Calculated properties

PBEsol run on trigonal Ti₈Al₄CN₃ (P3̄m1, #164), biaxial ε∥ = +2%, (0001) plane finished: theoretical Eg = 0.00 eV